First-principles data

Formula & Space group & Method & Calculated Kane energy E_P of the lowest direct interband transition [eV] \\
\hline
As2 Ge1 S1 & Pmmn & r2SCAN+D4 & 1.21 \\